Calculated properties

| Crystal | Space group | Case | Functional | Remark | Substitution energy [eV] |
|---|---|---|---|---|---|
| WTiMo2S8 | Pmm2 | Sb substituting for Mo (site 2 of 2), 1 in 4 | r²SCAN+D3(BJ)-ATM | - | 4.16 |
| wurtz-stannite AgCd2GaS4 | - | Ti(Ga), 1-in-4 replacement | optB88-vdW | doubtful: it includes the strain energy of another functional's geometry | -0.99 |
| Cs4HCl2Br | P2/m | Ba(Cs) (next to 2 Br, 3 Cl and 1 H), 1-in-16 replacement | HSE | doubtful: it includes the strain energy of another functional's geometry | 0.85 |
| tantalum titanium carbide (Ta5Ti3C8) | C222 | Nb(Ti) (site 2 of 2), 1-in-6 replacement | MACE-MPA-0 (machine-learned potential) | - | 0.92 |
| rhombohedral diarsenic tritelluride | - | Nb(Te) (6-fold site), 1-in-21 replacement | HSE06+D3(BJ) | doubtful: it includes the strain energy of another functional's geometry | 0.88 |
| Hf3ZnGa3 intermetallic | C2/m | Cd(Ga) (next to 1 Ga, 5 Hf and 3 Zn), 1-in-18 replacement | SevenNet-0 (machine-learned potential) | - | 0.86 |
| Pt4SSe7 | P3m1 | Sb(Pt) (site 4 of 4), 1-in-12 replacement | HSE06+D3(BJ) | doubtful: it relaxed to a cell whose proportions differ from the given one's by over 8% | 1.27 |
| delafossite silver gallate | R-3m | Fe(Ga), 1-in-13 replacement | BLYP | doubtful: it includes the strain energy of another functional's geometry | 1.08 |